- Mo (110), bare, reaction C5H7O2* + H2O → Hacac + OH* at a full inhibitor layer of acetylacetone (enol) (bound by Hacac → C5H7O2* + ½ H2; 3.3 per nm²), 1.54 nm² surface unit cell: r2SCAN+rVV10 (remark: this method missed its lab check on layers' densities and losses; the reference surface relaxed to a lower form) reaction energy with the products still adsorbed, referenced to the separated reactants -0.01 eV, reaction energy between isolated reactants and isolated products 1.75 eV, energy of the separated products relative to the separated reactants, with surface annealing 1.03 eV, product desorption energy 1.76 eV
- amorphous SiO2 with 4.1 Si-CH3 per nm², etch step (*O)3Si(CH3) + H2O(g) → (*O)3Si(OH) + CH4(g) (H2O replacing CH3), at the Si that starts bonded to O at 1.62, O at 1.64, O at 1.67 and C at 1.85 Å, whose 1.85 Å bond breaks, 1.45 nm² cell: HSE06-D3(BJ)//r2SCAN+rVV10 (remark: not checked against measurements; may include the release of crowding strain; one patch of a glass that a learned potential made; one site of one small amorphous model) ΔE_rxn with reactants and products at infinite separation -1.13 eV, energy of the adsorbed products relative to the separated reactants -1.37 eV, desorption energy of the gas-phase product 0.24 eV